Relaxed structures from a DFT study of these cases:
- an O vacancy with added 2 H near the interface of orthorhombic Hf0.5Zr0.5O2(100) on amorphous Al2O3
- an O vacancy near the interface of orthorhombic Hf0.5Zr0.5O2(100) on amorphous Al2O3

They can include metastable forms and reference structures, such as a clean host or a free molecule. Learned potentials proposed many of the starting structures, and made any amorphous part.

A periodic cell (Al54H2Hf25O180Zr25, charge +4), relaxed in r2SCAN:
286
Lattice="11.3069 0 0 0.0483 11.343 0 0 0 24.4208" pbc="T T T"
O 6.206 1.563 0.11
O 7.1 3.95 0.094
O 3.624 8.174 0.093
O 7.482 8.71 0.105
O 4.5 10.738 0.081
O 1.397 3.401 0.174
O 4.684 4.464 0.223
O 8.62 6.119 0.156
O 8.928 2.159 0.446
O 10.065 10.095 0.358
O 11.126 6.454 0.517
O 1.816 10.985 0.518
Zr 6.419 11.062 0.933
Zr 4.134 6.371 1.032
Zr 1.903 1.638 1.14
Zr 8.861 4.259 1.139
Zr 11.083 8.339 1.209
Hf 1.068 5.06 1.402
Hf 3.237 9.717 1.444
Hf 9.857 0.617 1.527
Hf 5.533 3.019 1.451
Hf 7.527 7.215 1.479
O 3.782 1.793 1.814
O 8.164 10.932 1.97
O 10.643 4.02 2.068
O 1.531 8.587 2.057
O 5.91 6.176 2.225
O 9.426 7.917 2.408
O 0.392 1.128 2.493
O 2.781 5.631 2.521
O 5.068 10.201 2.473
O 7.296 3.4 2.582
O 6.057 1.195 2.713
O 3.846 7.987 2.723
O 1.622 3.377 2.779
O 8.352 5.666 2.78
O 10.574 10.252 2.825
O 0.358 6.383 3.108
O 7.078 8.531 3.107
O 2.626 10.928 3.119
O 9.369 1.748 3.207
O 4.861 3.926 3.217
Zr 4.328 0.634 3.699
Zr 8.787 9.662 3.669
Zr 11.123 2.888 3.758
Zr 6.571 5.12 3.835
Zr 2.092 7.417 3.761
Hf 9.855 6.375 4.04
Hf 7.533 1.842 4.06
Hf 3.052 4.08 4.088
Hf 5.303 8.648 4.06
Hf 0.784 10.895 4.063
O 3.15 2.012 4.633
O 0.92 8.857 4.642
O 7.689 11.105 4.63
O 9.973 4.34 4.658
O 5.413 6.604 4.701
O 0.127 1.271 5.13
O 2.388 5.816 5.129
O 9.188 8.097 5.088
O 4.661 10.382 5.127
O 6.905 3.533 5.209
O 5.781 1.299 5.393
O 1.271 3.55 5.393
O 8.059 5.839 5.372
O 3.522 8.119 5.378
O 10.321 10.377 5.398
O 8.82 2.03 5.825
O 11.091 6.57 5.811
O 6.587 8.845 5.815
O 2.053 11.072 5.842
O 4.309 4.278 5.852
Zr 10.977 8.636 6.345
Zr 1.926 1.784 6.366
Zr 8.718 4.088 6.371
Zr 4.208 6.352 6.376
Zr 6.492 10.89 6.353
Hf 9.963 0.621 6.677
Hf 5.476 2.876 6.735
Hf 0.924 5.145 6.673
Hf 7.746 7.424 6.679
Hf 3.237 9.692 6.7
O 3.76 1.71 7.306
O 10.546 3.992 7.295
O 6.063 6.274 7.264
O 1.504 8.577 7.295
O 8.299 10.828 7.305
O 0.419 1.115 7.747
O 2.683 5.658 7.718
O 7.25 3.409 7.808
O 9.498 7.957 7.775
O 5.022 10.2 7.812
O 1.568 3.374 8.029
O 8.432 5.683 7.987
O 3.871 7.947 8.008
O 10.651 10.192 7.995
O 6.106 1.169 8.111
O 9.368 1.759 8.485
O 4.874 4.03 8.472
O 0.329 6.289 8.463
O 7.152 8.535 8.476
O 2.662 10.81 8.51
Zr 4.332 0.589 9.015
Zr 11.039 2.894 9.011
Zr 6.622 5.158 8.973
Zr 2.046 7.412 8.953
Zr 8.858 9.719 9.006
Hf 3.033 4.068 9.248
Hf 9.834 6.403 9.335
Hf 5.354 8.629 9.327
Hf 0.775 10.885 9.256
Hf 7.589 1.87 9.424
O 5.394 6.593 9.828
O 3.249 2.049 9.922
O 9.971 4.375 9.978
O 0.946 8.864 9.969
O 7.731 11.171 9.96
O 0.157 1.247 10.327
O 2.397 5.761 10.254
O 6.908 3.588 10.43
O 9.249 8.121 10.46
O 8.014 5.882 10.577
O 4.71 10.348 10.569
O 10.283 10.459 10.607
O 1.292 3.568 10.719
O 3.479 8.102 10.652
O 5.815 1.298 10.939
O 4.32 4.295 11.131
O 6.684 8.875 11.068
O 2.038 11.023 11.143
O 8.9 2.057 11.155
O 11.151 6.643 11.206
Zr 1.89 1.695 11.458
Zr 4.16 6.272 11.472
Zr 10.995 8.78 11.611
Zr 8.66 4.151 11.659
Zr 6.637 10.793 11.666
Hf 0.927 5.182 11.917
Hf 3.212 9.611 11.895
Hf 7.827 7.392 11.991
Hf 10.074 0.688 12.139
Hf 5.336 2.901 12.068
O 5.751 6.861 12.484
O 10.552 4.2 12.634
O 3.502 2.019 12.68
O 2.52 6.222 12.759
O 1.55 8.644 12.846
O 8.432 10.812 12.78
O 0.475 1.674 12.935
O 7.1 3.201 12.978
O 8.233 5.678 13.134
O 9.608 8.064 13.134
O 11.039 10.355 13.104
O 5.619 11.036 13.51
O 4.223 8.806 13.623
O 9.527 2.006 13.84
O 7.292 8.427 13.766
O 2.692 10.871 13.85
Al 11.044 3.027 13.913
O 1.495 3.925 13.947
Al 2.965 2.88 14.144
O 4.437 3.818 14.137
Al 1.962 7.204 14.142
Al 5.697 7.728 14.084
Al 8.734 9.528 14.087
H 2.499 0.48 14.216
Al 1.086 9.94 14.204
Al 8.011 2.669 14.354
O 0.316 6.365 14.443
Al 10.145 7.322 14.739
Al 4.192 10.304 14.744
Al 7.711 5.621 14.835
O 5.973 6.012 14.829
Al 6.484 0.085 14.979
O 2.406 1.694 15.236
Al 4.474 5.171 15.23
O 7.072 1.649 15.347
O 2.812 5.962 15.298
O 1.541 8.486 15.302
O 8.198 4.036 15.44
Al 1.01 4.98 15.433
O 10.11 8.999 15.381
O 7.884 10.403 15.392
O 10.903 3.828 15.582
O 8.906 6.584 15.731
O 0.731 10.946 15.655
O 5.436 8.242 15.802
O 5.042 0.012 15.922
H 4.588 8.674 16.107
O 3.443 9.748 16.328
Al 1.582 0.877 16.509
Al 11.045 9.874 16.633
Al 9.482 3.847 16.705
Al 2.266 8.629 16.947
O 4.416 4.857 16.968
Al 7.371 1.887 17.088
Al 8.27 10.181 17.099
O 1.244 5.221 17.222
O 9.117 2.193 17.265
Al 6.219 7.985 17.394
O 6.765 6.281 17.481
O 7.92 8.522 17.522
O 9.868 10.79 17.508
Al 4.372 10.93 17.521
Al 2.966 5.67 17.598
O 7.298 0.22 17.715
O 0.457 1.416 17.745
O 6.462 3.14 17.706
Al 8.662 6.78 17.731
O 2.731 0.454 17.784
O 3.166 7.394 17.776
O 0.827 9.176 17.837
Al 5.942 4.737 17.915
O 9.229 5.014 17.982
O 5.371 9.409 18.007
O 10.41 7.183 18.201
Al 10.107 1.091 18.332
Al 0.216 5.831 18.588
O 5.058 0.336 18.994
Al 1.644 1.063 19.155
Al 0.099 8.326 19.318
Al 6.881 0.145 19.433
O 3.176 5.357 19.364
O 1.263 6.977 19.458
O 1.73 2.836 19.713
O 5.879 4.847 19.669
O 8.076 6.713 19.717
Al 5.062 9.21 19.717
O 10.241 2.176 19.779
Al 3.084 7.239 19.819
O 5.145 7.45 19.757
O 8.872 0.221 19.88
O 10.934 4.774 19.867
O 3.288 9.165 19.897
O 0.521 11.174 19.931
Al 9.123 5.102 20.052
O 9.861 8.873 20.142
O 8.133 3.706 20.318
Al 3.091 3.87 20.28
Al 6.381 6.364 20.329
O 6.86 1.626 20.361
O 4.475 2.815 20.376
Al 0.155 3.21 20.431
O 6.484 10.064 20.362
O 2.762 0.523 20.468
Al 4.432 1.068 20.456
Al 8.646 1.998 20.627
Al 6.296 3.343 20.567
Al 10.263 10.575 20.643
Al 2.079 10.23 20.75
O 0.863 8.926 20.963
Al 8.944 7.679 21.176
O 9.331 5.976 21.633
O 3.083 7.159 21.784
O 2.533 4.296 21.945
O 4.997 0.291 21.963
O 7.751 8.681 22.031
O 0.261 2.751 22.131
O 6.418 6.215 22.067
Al 6.333 10.325 22.112
O 6.277 3.474 22.342
O 8.781 2.05 22.388
O 0.485 6.372 22.44
Al 0.283 8.125 22.415
O 2.783 10.108 22.421
O 10.306 10.576 22.388
O 5.298 8.888 22.475
Al 2.14 5.906 22.636
Al 3.6 8.562 22.793
Al 1.825 2.987 22.936
O 9.882 8.002 22.915
Al 3.649 0.139 23.124
Al 6.578 7.764 23.081
Al 10.085 6 23.325
O 2.753 1.602 23.403
Al 10.217 2.469 23.402
Al 6.059 4.951 23.419
Al 8.844 9.585 23.397
O 7.456 10.887 23.369
Al 7.371 2.447 23.466
O 10.056 4.216 23.794
O 0.823 8.953 23.833
Al 0.25 10.692 23.808
O 11.147 1.106 24.243
O 5.918 6.673 24.318
O 2.41 5.832 24.368

A periodic cell (Al54H2Hf25O180Zr25, charge +4), relaxed in r2SCAN:
286
Lattice="11.3069 0 0 0.0483 11.343 0 0 0 24.4208" pbc="T T T"
O 6.218 1.563 0.114
O 7.102 3.951 0.1
O 8.62 6.13 0.148
O 3.635 8.179 0.099
O 7.487 8.712 0.104
O 4.5 10.745 0.085
O 1.399 3.406 0.17
O 4.686 4.463 0.219
O 8.929 2.17 0.44
O 10.07 10.1 0.359
O 11.126 6.455 0.508
O 1.812 10.993 0.523
Zr 6.42 11.061 0.929
Zr 4.136 6.374 1.031
Zr 1.899 1.644 1.141
Zr 8.862 4.275 1.132
Zr 11.08 8.336 1.205
Hf 1.067 5.065 1.399
Hf 3.234 9.724 1.443
Hf 9.855 0.626 1.528
Hf 5.535 3.022 1.452
Hf 7.526 7.224 1.48
O 3.779 1.801 1.817
O 8.161 10.941 1.969
O 10.638 4.027 2.065
O 1.524 8.597 2.054
O 5.904 6.191 2.226
O 9.42 7.929 2.407
O 0.385 1.142 2.496
O 2.774 5.642 2.519
O 5.06 10.212 2.476
O 7.292 3.412 2.588
O 6.052 1.205 2.717
O 3.837 7.996 2.721
O 1.615 3.389 2.779
O 8.347 5.676 2.78
O 10.562 10.271 2.829
O 0.344 6.395 3.101
O 7.069 8.543 3.104
O 2.616 10.939 3.118
O 9.359 1.757 3.208
O 4.854 3.938 3.215
Zr 4.317 0.65 3.695
Zr 8.777 9.676 3.669
Zr 11.111 2.903 3.761
Zr 6.563 5.13 3.835
Zr 2.078 7.432 3.757
Hf 9.845 6.387 4.044
Hf 7.523 1.855 4.064
Hf 3.044 4.093 4.087
Hf 5.291 8.661 4.053
Hf 0.773 10.911 4.063
O 3.137 2.026 4.632
O 0.895 8.871 4.634
O 7.673 11.116 4.632
O 9.958 4.352 4.667
O 5.406 6.617 4.702
O 0.108 1.286 5.133
O 2.373 5.828 5.123
O 9.167 8.109 5.086
O 4.647 10.397 5.124
O 6.89 3.549 5.216
O 5.766 1.315 5.397
O 1.254 3.565 5.389
O 8.045 5.853 5.381
O 3.502 8.137 5.362
O 10.299 10.395 5.401
O 8.8 2.047 5.834
O 11.077 6.587 5.807
O 6.566 8.859 5.82
O 2.036 11.091 5.837
O 4.293 4.29 5.857
Zr 10.951 8.652 6.34
Zr 1.912 1.801 6.362
Zr 8.692 4.103 6.386
Zr 4.186 6.371 6.367
Zr 6.466 10.906 6.351
Hf 9.941 0.636 6.683
Hf 5.459 2.891 6.742
Hf 0.906 5.158 6.674
Hf 7.709 7.435 6.684
Hf 3.225 9.709 6.687
O 3.745 1.713 7.304
O 10.523 4.009 7.313
O 6.036 6.285 7.272
O 1.483 8.611 7.273
O 8.262 10.859 7.314
O 0.399 1.13 7.749
O 2.664 5.677 7.706
O 7.225 3.425 7.823
O 9.458 7.983 7.769
O 5.001 10.216 7.815
O 1.566 3.388 8.018
O 8.394 5.69 8.01
O 3.859 7.968 7.972
O 10.6 10.217 7.998
O 6.086 1.188 8.127
O 0.297 6.31 8.449
O 9.343 1.783 8.506
O 4.859 4.034 8.49
O 7.11 8.549 8.503
O 2.636 10.814 8.507
Zr 2.033 7.433 8.919
Zr 4.313 0.586 9.01
Zr 11.046 2.904 9.006
Zr 6.563 5.195 9.006
Zr 8.807 9.752 9.011
Hf 0.749 10.876 9.244
Hf 3.025 4.08 9.271
Hf 9.793 6.462 9.312
Hf 5.303 8.628 9.35
Hf 7.553 1.901 9.433
O 5.321 6.611 9.844
O 3.258 2.043 9.93
O 0.829 8.839 9.905
O 7.685 11.187 9.994
O 10.086 4.444 10.058
O 2.339 5.781 10.213
O 0.134 1.247 10.326
O 6.913 3.628 10.449
O 9.152 8.177 10.454
O 8.027 5.902 10.588
O 3.393 8.109 10.584
O 4.654 10.375 10.611
O 10.259 10.489 10.649
O 1.302 3.503 10.665
O 5.823 1.342 10.999
O 8.912 2.124 11.149
O 6.593 8.891 11.145
O 1.942 10.953 11.121
O 4.264 4.341 11.174
O 10.995 6.713 11.168
Zr 1.907 1.643 11.455
Zr 4.025 6.365 11.566
Zr 10.948 8.777 11.582
Zr 8.66 4.195 11.681
Hf 0.756 5.168 11.699
Zr 6.59 10.833 11.708
Hf 3.163 9.605 11.942
Hf 7.775 7.389 11.993
Hf 10.085 0.788 12.077
Hf 5.314 2.973 12.106
O 5.848 6.614 12.401
O 3.512 1.954 12.671
O 10.596 4.182 12.699
O 2.266 5.934 12.721
O 1.386 8.597 12.767
O 8.407 10.92 12.796
O 0.499 1.68 12.922
O 7.125 3.236 12.989
O 8.302 5.708 13.168
O 9.486 8.174 13.205
O 3.834 7.857 13.322
O 10.915 10.392 13.271
O 5.494 11.02 13.589
O 2.782 10.561 13.689
O 9.571 2.003 13.847
O 6.968 8.326 13.762
Al 11.079 3.017 14.002
Al 5.452 7.436 14.024
Al 9.322 9.868 14.035
Al 2.106 7.147 14.07
Al 3.012 2.679 14.215
O 4.472 3.654 14.176
Al 1.184 9.882 14.199
Al 8.039 2.645 14.343
O 1.533 3.622 14.34
O 0.324 6.377 14.536
H 7.306 8.786 14.549
Al 7.694 5.589 14.843
O 5.922 5.875 14.844
Al 10.14 7.308 14.765
Al 3.916 11.157 14.907
Al 6.59 11.29 14.968
O 2.867 1.329 15.308
O 7.233 1.492 15.296
Al 4.442 5.01 15.269
O 2.841 5.859 15.278
O 1.71 8.451 15.255
O 7.985 10.21 15.292
O 10.281 8.981 15.425
O 8.148 4.003 15.455
Al 1.012 4.973 15.485
O 10.816 3.893 15.637
O 0.827 10.932 15.647
O 8.846 6.613 15.734
O 5.299 8.197 15.692
H 4.601 8.882 15.862
O 5.21 0.161 16.067
O 3.443 9.985 16.3
Al 1.71 0.79 16.554
Al 9.419 3.848 16.741
Al 11.166 9.874 16.668
Al 2.4 8.674 16.883
O 4.397 4.757 17.008
Al 7.381 1.803 17.05
Al 8.338 10.109 17.07
O 9.121 2.17 17.284
O 1.282 5.216 17.262
Al 6.123 7.954 17.29
O 6.696 6.27 17.456
O 7.857 8.489 17.476
O 9.925 10.765 17.481
O 6.479 3.084 17.639
Al 2.998 5.679 17.604
Al 4.447 10.959 17.58
O 7.363 0.135 17.7
O 0.522 1.39 17.712
Al 8.624 6.786 17.736
O 3.243 7.407 17.737
O 0.944 9.163 17.836
O 2.816 0.506 17.892
Al 5.959 4.68 17.9
O 9.124 5.018 18.007
O 5.345 9.378 17.978
O 10.421 7.173 18.202
Al 10.157 1.087 18.312
Al 0.269 5.855 18.597
O 5.133 0.305 19.048
Al 1.681 1.093 19.195
Al 0.146 8.333 19.307
Al 6.966 0.115 19.44
O 3.217 5.378 19.379
O 1.312 6.994 19.46
O 1.757 2.861 19.721
O 5.931 4.818 19.652
O 8.066 6.739 19.703
Al 5.1 9.204 19.707
O 10.292 2.171 19.762
O 10.939 4.781 19.831
Al 3.134 7.251 19.835
O 5.132 7.442 19.793
O 8.923 0.213 19.871
O 3.324 9.182 19.907
O 0.559 11.184 19.923
Al 9.126 5.114 20.018
O 9.892 8.879 20.122
O 6.915 1.616 20.347
O 8.175 3.701 20.334
Al 3.132 3.882 20.284
Al 6.384 6.353 20.317
O 4.511 2.813 20.377
Al 0.175 3.235 20.426
O 6.539 10.03 20.355
O 2.79 0.547 20.522
Al 4.472 1.067 20.476
Al 8.695 1.996 20.621
Al 6.342 3.328 20.576
Al 10.311 10.571 20.644
Al 2.115 10.239 20.757
O 0.881 8.944 20.962
Al 8.958 7.69 21.153
O 9.348 5.99 21.603
O 3.097 7.17 21.797
O 2.564 4.303 21.95
O 5.038 0.282 21.972
O 7.773 8.677 22.038
O 0.28 2.772 22.127
O 6.43 6.202 22.058
Al 6.367 10.308 22.107
O 6.303 3.46 22.347
O 8.81 2.04 22.385
O 0.499 6.376 22.429
Al 0.303 8.132 22.413
O 2.804 10.109 22.432
O 10.332 10.577 22.387
O 5.321 8.885 22.483
Al 2.153 5.912 22.636
Al 3.624 8.567 22.8
Al 1.847 2.994 22.936
O 9.9 8.004 22.911
Al 3.671 0.147 23.117
Al 6.596 7.75 23.077
Al 10.089 6.011 23.307
O 2.771 1.608 23.409
Al 10.235 2.481 23.398
Al 6.065 4.944 23.416
Al 8.859 9.583 23.4
O 7.477 10.888 23.368
Al 7.401 2.438 23.477
O 10.055 4.228 23.784
O 0.834 8.957 23.836
Al 0.26 10.697 23.814
O 11.152 1.115 24.245
O 5.923 6.667 24.312
O 2.412 5.837 24.369

A periodic cell (Al54H2Hf25O180Zr25, charge +4), relaxed in r2SCAN:
286
Lattice="11.3069 0 0 0.0483 11.343 0 0 0 24.4208" pbc="T T T"
O 6.202 1.559 0.114
O 7.086 3.946 0.096
O 8.597 6.127 0.141
O 3.616 8.174 0.1
O 7.466 8.715 0.109
O 4.477 10.752 0.085
O 1.375 3.396 0.18
O 4.672 4.462 0.224
O 8.92 2.166 0.449
O 10.053 10.09 0.361
O 11.104 6.445 0.517
O 1.787 10.979 0.529
Zr 6.412 11.049 0.911
Zr 4.125 6.371 1.031
Zr 1.893 1.631 1.138
Zr 8.85 4.269 1.129
Zr 11.072 8.329 1.201
Hf 1.055 5.061 1.405
Hf 3.225 9.72 1.438
Hf 9.845 0.619 1.523
Hf 5.525 3.018 1.451
Hf 7.517 7.221 1.476
O 3.77 1.801 1.818
O 8.151 10.937 1.967
O 10.626 4.02 2.064
O 1.52 8.584 2.053
O 5.901 6.186 2.224
O 9.416 7.923 2.409
O 0.378 1.138 2.494
O 2.771 5.635 2.525
O 5.059 10.203 2.467
O 7.289 3.408 2.583
O 6.047 1.204 2.72
O 3.837 7.99 2.719
O 1.608 3.385 2.784
O 8.345 5.674 2.779
O 10.563 10.263 2.825
O 0.345 6.386 3.108
O 7.071 8.537 3.107
O 2.615 10.938 3.115
O 9.358 1.749 3.21
O 4.855 3.936 3.216
Zr 4.318 0.644 3.69
Zr 8.778 9.67 3.662
Zr 11.105 2.901 3.756
Zr 6.566 5.126 3.83
Zr 2.081 7.425 3.751
Hf 9.843 6.385 4.041
Hf 5.293 8.659 4.047
Hf 7.523 1.853 4.059
Hf 3.043 4.09 4.082
Hf 0.771 10.912 4.056
O 3.148 2.025 4.635
O 0.912 8.873 4.634
O 7.679 11.112 4.626
O 9.957 4.352 4.66
O 5.41 6.613 4.695
O 0.12 1.289 5.132
O 2.383 5.826 5.127
O 9.179 8.11 5.091
O 4.656 10.393 5.113
O 6.898 3.547 5.211
O 5.778 1.31 5.406
O 1.262 3.568 5.392
O 8.051 5.855 5.383
O 3.511 8.133 5.357
O 10.317 10.394 5.396
O 8.813 2.045 5.829
O 11.086 6.584 5.81
O 6.575 8.852 5.824
O 2.042 11.095 5.838
O 4.303 4.288 5.853
Zr 10.974 8.649 6.332
Zr 6.494 10.897 6.345
Zr 1.922 1.809 6.36
Zr 8.706 4.102 6.381
Zr 4.203 6.363 6.356
Hf 9.966 0.642 6.672
Hf 5.47 2.892 6.738
Hf 0.926 5.164 6.673
Hf 7.737 7.435 6.688
Hf 3.224 9.709 6.664
O 3.753 1.714 7.311
O 10.547 4.009 7.294
O 6.051 6.304 7.27
O 1.499 8.597 7.274
O 8.3 10.846 7.298
O 0.427 1.13 7.749
O 2.684 5.68 7.712
O 7.238 3.422 7.805
O 9.491 7.976 7.78
O 5.001 10.22 7.784
O 1.591 3.397 8.028
O 8.41 5.701 8.012
O 3.865 7.969 7.957
O 10.652 10.218 7.991
O 6.096 1.178 8.136
O 9.373 1.782 8.485
O 4.871 4.052 8.479
O 0.325 6.299 8.468
O 7.141 8.57 8.517
O 2.661 10.807 8.526
Zr 2.055 7.428 8.938
Zr 4.313 0.595 9.005
Zr 11.066 2.918 8.997
Zr 6.577 5.206 9.007
Zr 8.875 9.733 8.994
Hf 3.044 4.115 9.278
Hf 9.831 6.428 9.335
Hf 5.292 8.643 9.261
Hf 0.775 10.878 9.257
Hf 7.585 1.901 9.395
O 5.337 6.636 9.821
O 0.885 8.837 9.918
O 7.742 11.155 9.947
O 3.303 2.073 9.958
O 10.019 4.399 9.992
O 2.389 5.81 10.235
O 0.173 1.257 10.319
O 6.928 3.618 10.398
O 9.223 8.176 10.484
O 8.051 5.906 10.599
O 3.457 8.181 10.609
O 4.776 10.369 10.582
O 1.31 3.552 10.687
O 10.348 10.47 10.652
O 5.855 1.361 11.04
O 8.894 2.071 11.133
O 4.307 4.386 11.175
O 11.037 6.663 11.246
O 6.642 8.814 11.188
O 2.036 10.983 11.191
Zr 1.918 1.68 11.461
Zr 8.636 4.146 11.645
Zr 4.05 6.413 11.558
Zr 11.06 8.765 11.616
H 6.003 8.241 11.705
Zr 6.666 10.927 11.68
Hf 0.817 5.118 11.89
Hf 3.284 9.673 12.023
Hf 10.114 0.768 12.064
Hf 5.268 2.99 12.141
Hf 8.013 7.334 12.066
O 5.92 6.787 12.36
O 10.476 4.14 12.637
O 3.483 1.964 12.72
O 2.344 6.104 12.69
O 8.515 10.884 12.728
O 1.49 8.681 12.809
O 0.499 1.679 12.921
O 7.1 3.23 12.973
O 8.316 5.669 13.169
O 9.626 8.187 13.239
O 3.921 7.918 13.325
O 11.007 10.42 13.291
O 5.736 10.695 13.466
O 9.545 1.969 13.848
O 1.419 3.947 13.817
Al 11.047 3.019 13.943
O 7.187 8.166 13.859
O 3.021 10.445 13.91
Al 5.543 7.493 14.038
Al 9.41 9.916 14.046
Al 2.886 2.885 14.134
O 4.426 3.767 14.075
Al 2.146 7.202 14.091
Al 8.014 2.635 14.332
Al 1.29 9.95 14.273
O 0.354 6.425 14.508
H 7.451 8.795 14.552
O 5.923 5.913 14.834
Al 10.208 7.372 14.837
Al 7.715 5.624 14.852
Al 6.554 11.274 14.928
O 2.821 5.835 15.244
Al 4.199 9.955 15.19
O 8.037 10.289 15.245
O 7.101 1.525 15.269
Al 4.439 5.041 15.262
O 1.781 8.463 15.313
O 8.175 4.014 15.416
Al 1.04 4.984 15.412
O 2.28 2.216 15.54
O 5.261 8.477 15.515
O 10.336 9.05 15.465
O 10.883 3.865 15.583
O 8.904 6.611 15.736
O 0.891 11.025 15.674
O 5.162 11.255 15.959
Al 1.669 1.018 16.563
Al 9.447 3.861 16.7
O 3.251 9.958 16.665
Al 11.2 10.002 16.703
Al 7.362 1.844 17.027
O 4.393 4.774 16.993
Al 2.314 8.581 17.038
Al 8.334 10.155 17.027
Al 6.082 8.072 17.108
O 9.106 2.191 17.245
O 1.251 5.228 17.226
O 6.64 6.358 17.393
O 7.846 8.526 17.371
O 9.895 10.812 17.485
O 6.475 3.14 17.597
Al 2.972 5.602 17.649
Al 4.36 11.03 17.599
O 7.332 0.171 17.663
Al 8.575 6.814 17.724
O 0.45 1.357 17.8
O 3.229 7.322 17.791
O 2.837 0.746 17.863
Al 5.958 4.736 17.873
O 0.843 9.142 17.883
O 9.061 5.016 17.97
O 5.358 9.391 17.989
O 10.369 7.144 18.232
Al 10.088 1.107 18.337
Al 0.243 5.843 18.582
O 5.122 0.351 19.018
Al 1.661 1.101 19.204
Al 0.082 8.304 19.332
Al 6.927 0.114 19.412
O 3.17 5.331 19.412
O 1.276 6.976 19.46
O 5.913 4.832 19.626
O 8.016 6.752 19.682
Al 5.066 9.164 19.684
O 10.228 2.178 19.789
O 1.712 2.851 19.77
O 10.896 4.763 19.799
Al 3.107 7.224 19.849
O 8.885 0.211 19.862
O 5.054 7.421 19.877
O 3.28 9.171 19.889
Al 9.088 5.116 19.984
O 0.551 11.181 19.984
O 9.843 8.886 20.126
O 6.88 1.619 20.334
O 8.134 3.711 20.337
Al 3.092 3.851 20.32
Al 6.344 6.359 20.321
O 6.485 10.036 20.345
O 4.489 2.814 20.393
Al 0.125 3.23 20.438
O 2.789 0.522 20.503
Al 4.46 1.067 20.467
Al 8.643 2.001 20.632
Al 6.307 3.339 20.563
Al 10.28 10.574 20.648
Al 2.077 10.225 20.753
O 0.842 8.917 20.968
Al 8.917 7.689 21.142
O 9.323 5.993 21.575
O 3.051 7.161 21.814
O 5.018 0.287 21.972
O 2.539 4.289 21.982
O 7.742 8.681 22.035
O 0.237 2.77 22.138
O 6.422 6.199 22.063
Al 6.337 10.303 22.096
O 6.273 3.465 22.341
O 8.769 2.034 22.393
O 0.466 6.351 22.44
Al 0.275 8.109 22.416
O 2.774 10.101 22.429
O 10.287 10.568 22.393
O 5.294 8.886 22.5
Al 2.123 5.898 22.653
Al 3.595 8.56 22.798
Al 1.805 2.979 22.943
O 9.87 7.991 22.911
Al 3.647 0.14 23.105
Al 6.57 7.753 23.078
Al 10.056 6.003 23.293
O 2.736 1.593 23.409
Al 10.2 2.471 23.403
Al 6.049 4.945 23.415
Al 8.84 9.581 23.393
O 7.449 10.882 23.364
Al 7.361 2.442 23.465
O 10.021 4.223 23.776
O 0.81 8.945 23.832
Al 0.236 10.686 23.808
O 11.131 1.103 24.239
O 5.905 6.666 24.314
O 2.392 5.835 24.383
